Simulation summary

Crystal & Symmetry & Method & Result \\
\hline
Zr$_{10}$Ge$_{6}$C & #162 & r²SCAN & unscreened plasma energy of the conduction electrons 2.41 eV; unscreened plasma energy (minimum over polarisation directions) 1.84 eV; lowest volume plasmon energy E$_{p}$ 17.78 eV; solar-weighted absorptance of an optically thick sample 50 %; T$_{lum}$ (film thickness 10 nm) 26 %; hyperbolic bandwidth 0.00 eV \\
Ta$_{3}$Ni$_{4}$ & #139 & r²SCAN & unscreened plasma energy of the conduction electrons 4.06 eV; unscreened plasma energy (minimum over polarisation directions) 2.64 eV; solar-weighted absorptance of an optically thick sample 45 %; T$_{lum}$ (film thickness 10 nm) 14 %; interband ε$_{2}$ averaged over 800–2500 nm 24 \\
YZn$_{17}$Al & #160 & r²SCAN & unscreened plasma energy of the conduction electrons 4.66 eV; lowest volume plasmon energy E$_{p}$ 12.43 eV; Q$_{LSP}$ (−ε′/ε″) at 633 nm 0.38; solar-weighted absorptance of an optically thick sample 26 %; T$_{lum}$ (film thickness 10 nm) 10 %; hyperbolic bandwidth 0.00 eV \\
SrCu2Ga3 & Cmcm & r²SCAN & unscreened plasma energy of the conduction electrons 3.20 eV; unscreened plasma energy (minimum over polarisation directions) 1.90 eV; lowest volume plasmon energy E$_{p}$ 13.38 eV; solar-weighted absorptance of an optically thick sample 41 %; T$_{lum}$ (film thickness 10 nm) 16 %; hyperbolic bandwidth 0.15 eV \\
YNiSi$_{3}$ & #107 & r²SCAN & unscreened plasma energy of the conduction electrons 5.08 eV; unscreened plasma energy (minimum over polarisation directions) 3.43 eV; lowest volume plasmon energy E$_{p}$ 17.31 eV; solar-weighted absorptance of an optically thick sample 39 %; T$_{lum}$ (film thickness 10 nm) 17 %; hyperbolic bandwidth 0.00 eV \\
ZrPt$_{2}$Cu & #123 & r²SCAN & unscreened plasma energy of the conduction electrons 4.96 eV; unscreened plasma energy (minimum over polarisation directions) 3.72 eV; lowest volume plasmon energy E$_{p}$ 12.13 eV; solar-weighted absorptance of an optically thick sample 48 %; T$_{lum}$ (film thickness 10 nm) 16 %; hyperbolic bandwidth 0.05 eV \\
Zr$_{4}$In$_{2}$CN & #164 & r²SCAN & unscreened plasma energy of the conduction electrons 3.36 eV; unscreened plasma energy (minimum over polarisation directions) 2.28 eV; lowest volume plasmon energy E$_{p}$ 14.49 eV; solar-weighted absorptance of an optically thick sample 46 %; T$_{lum}$ (film thickness 10 nm) 22 %; hyperbolic bandwidth 0.00 eV \\
La2MgP2 & P4/mbm & r²SCAN & unscreened plasma energy of the conduction electrons 1.67 eV; lowest volume plasmon energy E$_{p}$ 14.45 eV; solar-weighted absorptance of an optically thick sample 59 %; T$_{lum}$ (film thickness 10 nm) 32 %; hyperbolic bandwidth 0.00 eV; interband ε$_{2}$ averaged over 800–2500 nm 7.3 \\
Ca$_{2}$RuZn$_{2}$ & #71 & r²SCAN & unscreened plasma energy of the conduction electrons 4.37 eV; unscreened plasma energy (minimum over polarisation directions) 2.65 eV; lowest volume plasmon energy E$_{p}$ 5.69 eV; Q$_{LSP}$ (−ε′/ε″) at 633 nm 0.10; solar-weighted absorptance of an optically thick sample 43 %; T$_{lum}$ (film thickness 10 nm) 26 % \\
La$_{3}$Au$_{4}$Si$_{4}$ & #71 & r²SCAN & unscreened plasma energy of the conduction electrons 2.59 eV; unscreened plasma energy (minimum over polarisation directions) 1.81 eV; lowest volume plasmon energy E$_{p}$ 13.62 eV; solar-weighted absorptance of an optically thick sample 47 %; T$_{lum}$ (film thickness 10 nm) 22 %; hyperbolic bandwidth 0.00 eV \\
Mn2NiRhN & P4/mmm & r²SCAN & unscreened plasma energy of the conduction electrons 3.59 eV; unscreened plasma energy (minimum over polarisation directions) 3.29 eV; lowest volume plasmon energy E$_{p}$ 9.03 eV; solar-weighted absorptance of an optically thick sample 41 %; T$_{lum}$ (film thickness 10 nm) 21 %; hyperbolic bandwidth 0.00 eV \\
Nb$_{2}$Ge & #139 & r²SCAN & unscreened plasma energy of the conduction electrons 4.34 eV; unscreened plasma energy (minimum over polarisation directions) 3.53 eV; lowest volume plasmon energy E$_{p}$ 19.52 eV; Q$_{LSP}$ (−ε′/ε″) at 633 nm 0.10; solar-weighted absorptance of an optically thick sample 40 %; T$_{lum}$ (film thickness 10 nm) 22 % \\